Computed values

When Ni(C₂H₃N)(H₂O)₅²⁺ (aq) (octahedral, triplet, ligand bound by 1 N; ligand, in any protonation state: acetonitrile) is calculated with ωB97M-V/SMD//B3LYP-D4 with no outer waters, the Ni IAO atomic charge is 1.41 e, the intrinsic atomic orbital charge on the acetonitrile ligand is 0.11 e, the mean IAO charge of the aqua ligands is 0.10 e, the q_IAO(most positive H) is 0.436 e and the spin population at the Ni center is 1.78.

When an O atom (bonded to 4 In; 2.44 Å from the defect) at an O vacancy holding two H (charge 0; as two H on metals; the missing O was bonded to 3 In and 1 Ga; nearest metals In at 2.2 Å, In at 2.2 Å, In at 2.2 Å, Ga at 2.3 Å and In at 3.1 Å) in amorphous In-Ga-Zn oxide (In:Ga:Zn = 4:1:1) is calculated with HSE06 on r2SCAN geometries (remark: such values missed their lab check; a learned potential made the glass), the ¹⁷O quadrupolar coupling constant C_Q is 2.25 MHz.

When substitutional Ti on the Cu sublattice at the Σ5 (310)/[001] STGB in θ-CuAl₂ (solute concentration at the boundary of 1 atom/0.91 nm²) is calculated with DFT-r2SCAN (remark: not checked against measurements; a lower, rearranged form isn't counted), the Δ(2γ_int) per solute atom in the Rice-Wang model, solute at its most stable site on either fracture surface (negative = embrittling) is -0.27 eV, the change in the Griffith work of interfacial separation due to the solute (most stable site on either fracture surface) is -0.05 J/m2 and the surface segregation energy from a substitutional site in bulk CuAl₂, solute at its most stable site on either fracture surface (negative if bound) is -0.74 eV.

We ran PBEsol ΔSCF on r2SCAN geometries on carbon replacing silicon in β-Si₃N₄ (P6₃/m, No. 176) (charge -2, atom: Si with 4 N at 1.72 to 1.90 Å and 1 C at 1.94 Å, 1.9 Å from the defect) (remark: such values missed their lab check; the frozen core may make Si's shifts 10 to 20% too large) and found that its binding-energy shift of the Si 2p photoemission peak from its position in the defect-free material is -1.87 eV.

We ran PBE0-D3(BJ)//ωB97X-D3(BJ) on gaseous Ga(NMe2)3 (name: tris(dimethylamido)gallium) and found that its ionization energy without geometry relaxation is 7.28 eV.

When H_i near the interfaces of the Hf₀.₅Zr₀.₅O₂/SiO₂/Si(001) stack (0.3 Å into the amorphous SiO2 from interface 4, the lower (001) face of Si against SiO2, bonded to 1 O at charge +1, bonded to 1 Si at charge -1) is calculated with TASK (remark: one site in one model; one charge is only metastable; its depth differs with its charge; the same calculation in HSE06 missed its lab check), the Fermi energy relative to the Si VBM at which charge states 0 and -1 are equally stable is -0.37 eV.

We ran r2SCAN on r2SCAN+rVV10 geometries on a substrate-free Hf₀.₅Zr₀.₅O₂ film 8 cation layers thick, cut parallel to the (110) plane of the monoclinic P21/c crystal (4 H₂O adsorbed on each side of the slab per 38 Å² cell, alternating Hf and Zr cation planes) (remark: the same calculation in r2SCAN+rVV10 missed its lab check) and found that its surface formation energy (mean of both faces, relative to the crystal and free H2O at 0 K) is -0.63 J/m2 and its ΔE per adsorbed H₂O with respect to the clean film (negative when adsorption is favored) is -1.317 eV.

We ran DD-RSH-CAM on titanium replacing indium in ZnInGaO₄ (R3m, No. 160) (remark: this method missed its lab check on levels) and found that its zero-phonon line energy E_ZPL for capture of a hole by the defect with charge 0 is 3.87 eV, its relaxation energy for hole capture in charge state 0 is 1.22 eV, its avg. phonon energy (h⁺ capture at q = 0) is 67 meV, its Huang–Rhys factor (lower bound) for hole capture in the 0 charge state is 18.2, its ΔE_b (classical, nonradiative hole capture, q = 0) is 1.43 eV and its free-to-bound emission peak (radiative hole capture, initial q = 0) is 2.64 eV.